Compound & Case & Method & Remark & ⁷¹Ga NMR quadrupolar coupling parameter C_Q [MHz] & Quadrupole asymmetry parameter η \\
\hline
amorphous GaZnO_x (Ga/Zn = 2/1) & Ga atom (with a share of the trapped electrons; neighbours O at 1.79, 1.97 and 1.99 Å; nearest metal Ga at 2.44 Å; 1.23 Å from the defect) at an O vacancy (charge 0; the missing O was bonded to 2 Ga and 1 Zn; nearest metals Ga at 1.2 Å, Ga at 1.5 Å, Zn at 2.7 Å, Ga at 3.5 Å and Zn at 3.6 Å) & HSE06 on r²SCAN geometries & such values missed their lab check; a learned potential made the glass; includes a lasting rearrangement of the glass & -41.1 & 0.05 \\